| crystal | system | theory | remark | base-10 logarithm of the reverse rate coefficient in s⁻¹ at 250 °C |
|---|---|---|---|---|
| bare W(110) | reaction Hf(NMe2)4 → C8H23HfN4* + H* (by C-H scission; Hf(NMe2)4 = tetrakis(dimethylamido)hafnium) at a full inhibitor layer of CF3COOH (bound by CF3COOH → C2OF3* + O* + ½ H2; 3.4 per nm²), 1.48 nm² cell, gas at 10 Pa | transition-state theory on rev-vdW-DF2//r2SCAN+rVV10 | not checked against measurements; a product has no bond to the surface, and might desorb; from a constrained structure, not a true saddle; with estimated vibrations | 9.3 |